Computed values

When WIrBeB3 (space group Pmc21, no. 26) is calculated with r²SCAN, the magnetization M is 0.00 μB per atom.